DFT results

Calculations on a Zn atom (bonded to 4 O; 2.96 Å from the defect) at interstitial H (charge +1; as a hydroxyl; nearest metals Zn at 2.5 Å, In at 2.5 Å, Ga at 2.6 Å, Zn at 2.7 Å and Zn at 3.0 Å) in amorphous phase of In-Ga-Zn-O with 5:1:6 cation stoichiometry with HSE06 on r2SCAN geometries (remark: such values missed their lab check; a learned potential made the glass; includes a lasting rearrangement of the glass) yield a C_Q(⁶⁷Zn) of 21.6 MHz.